ferroelectric orthorhombic HfO₂, substitutional C impurity at the Hf site (CHf) by r2SCAN (remark: this charge state isn't settled) => dNN(C–O) at q = +4 1.25 Å, off-centre displacement of the C atom at charge +4 1.15 Å
wurtzite BeO (P63mc), interstitial C by DD-RSH-CAM => dNN(C–O) at q = +4 1.25 Å, dNN(C–O) at q = +2 1.24 Å, dNN(C–O) at q = +1 1.18 Å, dNN(C–O) at q = -1 1.34 Å, dNN(C–O) at q = -2 1.40 Å
ferroelectric SrBi₂Ta₂O₉, substitutional C impurity at the O site (CO), Wyckoff 8b site, 1-fold coordinated by Ta, mean neighbour distance 1.89 Å by DD-RSH-CAM => dNN(C–O) at q = +6 1.25 Å, off-centre displacement of the C atom at charge +6 1.28 Å, dNN(C–Ta) at q = -2 1.96 Å, off-centre displacement of the C atom at charge -2 0.24 Å